DFT results

compound	case	functional	electron affinity [eV]
GeO₃Ti	nanosheet	DFT-PBE	3.90